DFT (PBEsol) gives an As<sub>Se</sub> center (site 4 of 4) in Mg<sub>3</sub>Pb<sub>4</sub>S<sub>3</sub>Se<sub>4</sub> in Cm (substituted fraction x = 1/12) (remark: doubtful: the moment doesn't fit the electron count, so bands are partly filled on this k-mesh) a net spin moment of the cell of 0.554 μB and a largest spin moment on one atom of 0.111 μB.
N12 gives a Fe<sub>Ni</sub> center (site 1 of 2) in Ni<sub>3</sub>Se<sub>4</sub>O<sub>10</sub>Cl<sub>2</sub> in C2/m (x_Fe = 11.1%) (remark: not the ground state) a net spin moment of the cell of 20 μB and a largest spin moment on one atom of 3.566 μB.
DFT (PBEsol) gives a neutral V<sub>P</sub> center (site 5 of 5) in Ga<sub>6</sub>NP<sub>5</sub> in P3m1 (supercell of 48 atoms) (remark: doubtful) a net spin moment of the cell of 0.333 μB and a largest spin moment on one atom of 0.030 μB.
DFT (PBEsol) gives a neutral V<sub>Rh</sub> center in Li<sub>2</sub>RhO<sub>2</sub>F in P-3m1 (supercell of 54 atoms) a net spin moment of the cell of 3 μB and a largest spin moment on one atom of 0.252 μB.
OFR2 gives a neutral Nb<sub>i</sub> center in TaNbO<sub>5</sub> in P2/m (supercell of 28 atoms) (remark: doubtful: the moment doesn't fit the electron count, so bands are partly filled on this k-mesh) a net spin moment of the cell of 1.319 μB and a largest spin moment on one atom of 0.658 μB.
BEEF-vdW predicts that Ra substituting for Cs in Cs2KMoF6 in Fm-3m (1 in 6) has a net spin moment of the cell of 7.999 μB and a largest spin moment on one atom of 2.553 μB.
TASK predicts that N substituting for O (5-fold site) in Rb2Sb2Al2O7 in P-3m1 (1 in 14) has a net spin moment of the cell of 1.003 μB and a largest spin moment on one atom of 0.635 μB.
r2SCAN meta-GGA gives a neutral V<sub>N</sub> center (3-fold site) in RbLaSiC<sub>4</sub>N<sub>8</sub> in I-4 (supercell of 30 atoms) a net spin moment of the cell of 1 μB and a largest spin moment on one atom of 0.190 μB.
r2SCAN meta-GGA gives C substituting for N in ZnHfN2 in I-42d (1 in 16) a net spin moment of the cell of 1 μB and a largest spin moment on one atom of 0.467 μB.
DFT-LDA predicts that a neutral V<sub>Ba</sub> center (9-fold site) in Ba<sub>3</sub>Mg<sub>2</sub>Cu<sub>2</sub>Sb<sub>4</sub> in P-3m1 (supercell of 44 atoms) (remark: doubtful) has a net spin moment of the cell of 0.010 μB.
r2SCAN meta-GGA predicts that a Nb<sub>Mg</sub> center in MgSiO<sub>3</sub> post-perovskite (substituted fraction x = 1/12) has a net spin moment of the cell of 1 μB and a largest spin moment on one atom of 0.608 μB.
r2SCAN meta-GGA predicts that a neutral V<sub>K</sub> center in KAuI<sub>4</sub> in P2<sub>1</sub>/c (supercell of 24 atoms) has a net spin moment of the cell of 1 μB and a largest spin moment on one atom of 0.133 μB.